Computed values

Compound; Symmetry; System; expt.; Theory; Remark; Result
Fe₈B₃C; P422; -; -; DFT (PBEsol); -; "mass density 7.960 g/cm3; average nearest-neighbor distance ⟨d_NN⟩ 2.097 Å; lattice parameter along the a axis 4.946 Å; c-axis length 4.188 Å; mean bond length between the Fe site and its 4 nearest neighbours 2.119 Å"
SnTiO₄; I4̄m2; -; -; HSE06 hybrid DFT; -; "mass density 5.101 g/cm3; average nearest-neighbor distance ⟨d_NN⟩ 1.978 Å; mean Ti–neighbor distance (6 nearest neighbors) 1.973 Å; mean Sn–neighbor distance (6 nearest neighbors) 2.038 Å"
AuKRbAs; Ama2; -; -; r2SCAN meta-GGA; -; "mass density 5.256 g/cm3; average nearest-neighbor distance ⟨d_NN⟩ 2.974 Å; lattice parameter along the a axis 6.400 Å; cell parameter along the b axis 7.664 Å; c-axis length 10.21 Å; minimum pair distance r_min around Au sites 2.504 Å"
Rb2Au6SiGe; R3m; -; -; HSE06 hybrid DFT; -; "mass density 9.915 g/cm3; average nearest-neighbor distance ⟨d_NN⟩ 2.677 Å; lattice parameter along the a axis 6.906 Å; c-axis length 17.68 Å; mean Si–neighbor distance (6 nearest neighbors) 2.518 Å; mean Ge–neighbor distance (6 nearest neighbors) 2.601 Å"
WSn₂MgO₆; R3; -; -; DFT (PBEsol); -; "mass density 7.022 g/cm3; average nearest-neighbor distance ⟨d_NN⟩ 2.016 Å; lattice parameter along the a axis 5.641 Å; mean distance between the Sn site and its first-shell neighbors 2.460 Å"
TlKGeCl₆; F4̄3m; -; -; HSE06 hybrid DFT; -; "mass density 3.548 g/cm3; average nearest-neighbor distance ⟨d_NN⟩ 2.573 Å; lattice parameter along the a axis 9.967 Å; mean bond length between the Tl site and its 12 nearest neighbours 3.529 Å"
Co₂LiIO₆; R3; -; -; HSE06 hybrid DFT; -; "mass density 5.923 g/cm3; average nearest-neighbor distance ⟨d_NN⟩ 1.935 Å; lattice parameter along the a axis 5.130 Å; c-axis length 12.83 Å; mean bond length between the Co site and its 6 nearest neighbours 1.912 Å"
Ga₂AlPt₉; P3̄m1; -; -; r2SCAN meta-GGA; -; "mass density 17.91 g/cm3; average nearest-neighbor distance ⟨d_NN⟩ 2.749 Å; lattice parameter along the a axis 5.520 Å; c-axis length 6.755 Å; mean Al–neighbor distance (12 nearest neighbors) 2.752 Å; mean Ga–neighbor distance (12 nearest neighbors) 2.762 Å"
MoFr₂OI₅; I4mm; -; -; HSE06 hybrid DFT; not the ground state; "mass density 4.825 g/cm3; average nearest-neighbor distance ⟨d_NN⟩ 2.865 Å; lattice parameter along the a axis 8.356 Å; c-axis length 11.76 Å; mean distance between the I site and its first-shell neighbors 2.828 Å"
Mg₂Ge₂As₃P; C2; -; -; r2SCAN meta-GGA; -; "mass density 3.893 g/cm3; average nearest-neighbor distance ⟨d_NN⟩ 2.428 Å; lattice parameter along the a axis 12.41 Å; cell parameter along the b axis 5.932 Å; c-axis length 5.891 Å; conventional-cell β 117.9 deg"
InCsC₂S₆; R3̄; -; -; r2SCAN meta-GGA; -; "mass density 2.868 g/cm3; average nearest-neighbor distance ⟨d_NN⟩ 1.988 Å; lattice parameter along the a axis 5.962 Å; c-axis length 26.19 Å; mean bond length between the In site and its 6 nearest neighbours 2.671 Å"
Sc₂S₃; Pbcn; -; Sc2S3 (Fddd): density = 2.91 g/cm³; HSE06 hybrid DFT; -; "mass density 3.022 g/cm3; average nearest-neighbor distance ⟨d_NN⟩ 2.548 Å; lattice parameter along the a axis 9.367 Å; cell parameter along the b axis 6.488 Å; c-axis length 6.729 Å; mean bond length between the Sc site and its 6 nearest neighbours 2.593 Å"
bcc Nb; -; uniaxially strained by +0.75% along [001]; unstrained Nb (Im-3m): density = 8.57 g/cm³ (at STP); r2SCAN meta-GGA; -; "mass density 8.548 g/cm3; average nearest-neighbor distance ⟨d_NN⟩ 2.862 Å; minimum first-shell distance around Nb 2.862 Å; longest Nb–neighbour distance in the first coordination sphere 2.862 Å; average strain perpendicular to the loading direction -0.249 %"
TaNbMoAu; F-43m; -; -; r2SCAN meta-GGA; -; "mass density 13.65 g/cm3; average nearest-neighbor distance ⟨d_NN⟩ 2.818 Å; lattice parameter along the a axis 6.509 Å; mean bond length between the Au site and its 8 nearest neighbours 2.818 Å"
Pt₆WTa; P6̄m2; -; -; r2SCAN meta-GGA; -; "mass density 20.65 g/cm3; average nearest-neighbor distance ⟨d_NN⟩ 2.723 Å; lattice parameter along the a axis 5.538 Å; c-axis length 4.650 Å; mean bond length between the Ta site and its 12 nearest neighbours 2.788 Å"
MoS₂; P6₃mc; -; MoS2 (hexagonal, P63/mmc): density = 5060 kg/m³ (298 K); rVV10; -; "mass density 4.838 g/cm3; average nearest-neighbor distance ⟨d_NN⟩ 2.452 Å; lattice parameter along the a axis 3.244 Å; c-axis length 12.06 Å; mean bond length between the Mo site and its 6 nearest neighbours 2.452 Å"
W2IrPt; P4/mmm; -; -; r2SCAN meta-GGA; -; "mass density 20.78 g/cm3; average nearest-neighbor distance ⟨d_NN⟩ 2.737 Å; lattice parameter along the a axis 2.737 Å; c-axis length 8.056 Å; minimum pair distance r_min around W sites 2.737 Å"
Ti3Ga2; R-3m; -; -; r2SCAN meta-GGA; -; "mass density 5.854 g/cm3; average nearest-neighbor distance ⟨d_NN⟩ 2.672 Å; lattice parameter along the a axis 4.428 Å; c-axis length 14.19 Å; mean bond length between the Ga site and its 14 nearest neighbours 2.944 Å"
Cu₃Ir; Pmmm; -; -; r2SCAN meta-GGA; -; "mass density 12.87 g/cm3; average nearest-neighbor distance ⟨d_NN⟩ 2.532 Å; lattice parameter along the a axis 2.541 Å; cell parameter along the b axis 3.735 Å; c-axis length 5.205 Å; mean bond length between the Cu site and its 12 nearest neighbours 2.591 Å"
Ti₄CN₃; Pmmm; -; -; r2SCAN meta-GGA; -; "mass density 5.268 g/cm3; average nearest-neighbor distance ⟨d_NN⟩ 2.121 Å; lattice parameter along the a axis 3.011 Å; cell parameter along the b axis 4.259 Å; c-axis length 6.034 Å; mean bond length between the Ti site and its 6 nearest neighbours 2.131 Å"
WNb₃C₂N₂; Pmm2; -; -; r2SCAN meta-GGA; -; "mass density 9.817 g/cm3; average nearest-neighbor distance ⟨d_NN⟩ 2.160 Å; lattice parameter along the a axis 3.147 Å; cell parameter along the b axis 4.390 Å; c-axis length 6.301 Å; mean bond length between the W site and its 6 nearest neighbours 2.216 Å"
Mg₂SiSeS₃; P1; -; -; r2SCAN meta-GGA; -; "mass density 2.584 g/cm3; average nearest-neighbor distance ⟨d_NN⟩ 2.249 Å; lattice parameter along the a axis 5.376 Å; cell parameter along the b axis 5.452 Å; c-axis length 6.671 Å; mean bond length between the Mg site and its 4 nearest neighbours 2.492 Å"
HgO; Pm-3n; -; HgO (montroydite, orthorhombic, Pnma): density = 11.1 g/cm³ (277 K); r2SCAN meta-GGA; -; "mass density 8.268 g/cm3; average nearest-neighbor distance ⟨d_NN⟩ 2.259 Å; lattice parameter along the a axis 6.391 Å; mean bond length between the Hg site and its 4 nearest neighbours 2.259 Å"
CoW₂Ta₂; I4/mmm; -; -; r2SCAN meta-GGA; not the ground state; "mass density 16.55 g/cm3; average nearest-neighbor distance ⟨d_NN⟩ 2.702 Å; lattice parameter along the a axis 3.166 Å; c-axis length 15.78 Å; mean bond length between the Co site and its 8 nearest neighbours 2.694 Å"
Al₃GaScAs₅; Imm2; -; -; r2SCAN meta-GGA; -; "mass density 3.960 g/cm3; average nearest-neighbor distance ⟨d_NN⟩ 2.480 Å; lattice parameter along the a axis 4.050 Å; cell parameter along the b axis 4.050 Å; c-axis length 29.16 Å; mean bond length between the Sc site and its 4 nearest neighbours 2.620 Å"
Pt₃GeSe₄Te₄; Cm; -; -; rVV10; -; "mass density 8.316 g/cm3; average nearest-neighbor distance ⟨d_NN⟩ 2.648 Å; lattice parameter along the a axis 10.91 Å; cell parameter along the b axis 7.931 Å; c-axis length 8.708 Å; conventional-cell β 128.1 deg"
NbScS₄; C2/m; -; -; r2SCAN meta-GGA; -; "mass density 2.986 g/cm3; average nearest-neighbor distance ⟨d_NN⟩ 2.370 Å; lattice parameter along the a axis 15.32 Å; cell parameter along the b axis 4.960 Å; c-axis length 8.169 Å; conventional-cell β 107.5 deg"
MgZn3F8; Immm; -; -; r2SCAN meta-GGA; -; "mass density 4.535 g/cm3; average nearest-neighbor distance ⟨d_NN⟩ 2.000 Å; lattice parameter along the a axis 6.216 Å; cell parameter along the b axis 6.619 Å; c-axis length 6.629 Å; mean bond length between the Zn site and its 6 nearest neighbours 2.031 Å"
Rb2NbF4; Fmmm; -; -; r2SCAN meta-GGA; -; "mass density 4.393 g/cm3; average nearest-neighbor distance ⟨d_NN⟩ 2.337 Å; lattice parameter along the a axis 6.046 Å; cell parameter along the b axis 6.049 Å; c-axis length 14.05 Å; mean bond length between the Nb site and its 6 nearest neighbours 2.162 Å"
ZnCd₃Mg₂S₆; P4̄m2; -; -; r2SCAN meta-GGA; -; "mass density 3.803 g/cm3; average nearest-neighbor distance ⟨d_NN⟩ 2.451 Å; lattice parameter along the a axis 4.039 Å; c-axis length 17.22 Å; mean bond length between the S site and its 4 nearest neighbours 2.479 Å"
BiAuBa₂; Fm3̄m; -; -; HSE06 hybrid DFT; -; "mass density 7.725 g/cm3; average nearest-neighbor distance ⟨d_NN⟩ 3.622 Å; lattice parameter along the a axis 8.365 Å; mean bond length between the Bi site and its 8 nearest neighbours 3.622 Å"
GeSi₅; C2/m; -; -; r2SCAN meta-GGA; -; "mass density 2.871 g/cm3; average nearest-neighbor distance ⟨d_NN⟩ 2.361 Å; lattice parameter along the a axis 16.88 Å; cell parameter along the b axis 3.874 Å; c-axis length 7.746 Å; conventional-cell β 103.3 deg"